Computed values

BEEF-vdW against the same mixture relaxed again predicts that Y5Pd14 [P-1] (compare: mixture) has a formation energy from competing phases (BEEF-vdW) of 39 meV/atom.

BEEF-vdW against the same mixture gives C15 ErPt2 (compare: mixture) a formation energy from competing phases (BEEF-vdW) of 88 meV/atom.

BEEF-vdW against the same mixture relaxed again gives CdSn4Te5 [I4/m] (compare: mixture) a formation energy from competing phases (BEEF-vdW) of 37 meV/atom.

BEEF-vdW against the same mixture relaxed again gives Hf10Ga3C6 [Pm] (compare: mixture) a formation energy from competing phases (BEEF-vdW) of 104 meV/atom.

BEEF-vdW against the same mixture relaxed again predicts that Sr23CePoTe7O48 [P-1] (compare: mixture) has a formation energy from competing phases (BEEF-vdW) of 13 meV/atom.

BEEF-vdW against the same mixture relaxed again predicts that Zr3Ti6SbO20 [P2] (compare: mixture) has a formation energy from competing phases (BEEF-vdW) of 29 meV/atom.

BEEF-vdW against the same mixture relaxed again gives Mo2GeSi3 [P4mm] (compare: mixture) a formation energy from competing phases (BEEF-vdW) of 24 meV/atom.

BEEF-vdW against the same mixture relaxed again gives Tb4Ga13 [Im-3m] (compare: mixture) a formation energy from competing phases (BEEF-vdW) of 30 meV/atom.

BEEF-vdW against the same mixture relaxed again gives Au2Ti4N3 [P-3m1] (compare: mixture) a formation energy from competing phases (BEEF-vdW) of 7 meV/atom.

BEEF-vdW against the same mixture relaxed again predicts that FeCoAlGe [F-43m] (compare: mixture) has a formation energy from competing phases (BEEF-vdW) of 86 meV/atom.

BEEF-vdW against the same mixture relaxed again predicts that NdOsSi3 [I4mm] (compare: mixture) has a formation energy from competing phases (BEEF-vdW) of 3 meV/atom.

BEEF-vdW against the same mixture predicts that Na4Pt7Ga6 [Im-3m] (compare: mixture) has a formation energy from competing phases (BEEF-vdW) of 35 meV/atom.